DFT (PBEsol) predicts that Pb incorporated on the Ag sublattice in tetragonal SrAg2GaGe [I4mm] (1 in 10) has a density of states within about 0.4 eV of the Fermi level of 0.368 states/eV per atom.
r2SCAN meta-GGA predicts that Mg incorporated on the Sc sublattice (site 2 of 2) in monoclinic Y3Sc2In3N8 [Cm] (1 in 4) has a substitution energy of 3.84 eV.
N12 gives Cu incorporated on the Ta sublattice in beta-TaNO (1 in 8) a substitution energy of 9.74 eV.
WC gives a neutral Sb-on-Se antisite defect (site 2 of 2) in tetragonal In4SbSe3 [I4/mmm] (32-atom cell) a density of states within about 0.4 eV of the Fermi level of 0.315 states/eV per atom.
vdW-DF3-opt1 predicts that orthorhombic Cs2As2P [Fmmm] has a volume of 36.9 Å³ per atom.
PET-OMAD-S (machine-learned potential) gives the tetragonal Nb5Ru3 (110) surface [P4/mmm] (4.5 Å film) a surface energy of 2.15 J/m².
PBEsol+D3(BJ) gives monoclinic BiTe2 [C2/m] (remark: doubtful: the gap is so narrow that the bands may be inverted) a mean electron mass of 0.09 electron masses.
HLE16 predicts that Sn3Si3N8 [Imm2] has a mean electron mass of 0.24 electron masses.
r2SCAN+D3(BJ)-ATM+SOC gives a neutral Nb-on-W antisite defect in rhombohedral Nb2VWC3 [R3m] (28-atom cell, from the pure elements) (remark: doubtful: it includes the strain energy of another functional's geometry) a defect formation energy of -1.93 eV.
r2SCAN+SOC gives rhombohedral SrAu6Si [R-3m] an energy of formation of -0.33 eV per atom.
HSE06 hybrid DFT predicts that the monoclinic BaAg2SiS2Te2 (100) surface [C2] (10.7 Å film) has a theoretical band gap of 2.41 eV.
SOGGA11 gives rhombohedral Cu4Rh2Al9 [R3] a density of states within about 0.4 eV of the Fermi level of 0.231 states/eV per atom and an energy of mixing from Cu2Al3 and Rh2Al3 in the P-3m1 structure of -100.2 meV/atom.
HSE06 hybrid DFT gives the (100) surface of LaIrPdGa2 [P4/nmm] (6.4 Å film) a theoretical band gap of 0.00 eV.
BEEF-vdW predicts that the (110) surface of Mg4ZnIn5 [P4/mmm] (6.7 Å film) has a work function of 4.07 eV.
PET-OMat-S (machine-learned potential) gives a neutral As vacancy in Bi3AsS3 [P21/m] (28-atom cell, from the pure elements) a defect formation energy of 1.14 eV.
DFT-LDA predicts that the neutral Ba vacancy in rhombohedral Ba2Pd6SnP [R-3m] (30-atom cell, from the pure elements) (remark: doubtful: it includes the strain energy of another functional's geometry) has a defect formation energy of 4.48 eV.
DFT-LDA gives AuCu [P-3m1] (remark: doubtful) a density of states within about 0.4 eV of the Fermi level of 0.308 states/eV per atom.
HSE06 hybrid DFT gives NaBa2RuO6 [Fm-3m] (remark: doubtful: it includes the strain energy of another functional's geometry) an energy of formation of -1.72 eV per atom.
HSE06 hybrid DFT gives the monoclinic double perovskite Sr2ScNbO6 (010) surface (8.5 Å film) a mean distance to the nearest neighbour of 2.037 Å, a distance between the film's outermost nuclei of 7.670 Å and a shortest distance between two atoms of 1.827 Å.
CAM-B3LYP gives Al4B2As3Sb3 [Cm] a theoretical widest gap near the Fermi level of 3.620 eV and a theoretical gap between filled and empty levels of 3.620 eV.
BEEF-vdW gives P incorporated on the S sublattice (site 3 of 3) in monoclinic Sc6GeS5 [C2/m] (1 in 20) (remark: doubtful: it includes the strain energy of another functional's geometry) a substitution energy of 0.51 eV.
r2SCAN meta-GGA gives a neutral interstitial B atom in rhombohedral Mg2Ga [R32] (24-atom cell) a density of states within about 0.4 eV of the Fermi level of 0.350 states/eV per atom.
DFT-LDA gives the tetragonal AgAl3 (100) surface [P4/nmm] (5.7 Å film) (remark: doubtful: it includes the strain energy of another functional's geometry) a surface energy of 0.96 J/m².
MACE-MPA-0 (machine-learned potential) gives the monoclinic Ag8Al3 (100) surface [C2/m] (8.8 Å film) a surface energy of 0.93 J/m².